Rb4GaBr5 in I4 by r2SCAN+rVV10 → energy above the convex hull 63 meV atom⁻¹, cohesive energy of the solid 3.05 eV per atom, mass per unit volume 3.53 g cm⁻³